Calculated properties

Q: What does r²SCAN+rVV10 give for an unsupported (1̄11) nanosheet comprising 6 cationic layers of m-HfO₂ (P21/c) (with 2 H2O taken up on each face, doped with 1 Al for Hf and 1 interstitial H per 44 Å² cell, dopants in the middle layers) (remark: not checked against measurements; sensitive to the arrangement of H)?
A: The magnitude of the doping-induced change in the vacuum-level step is 0.23 eV.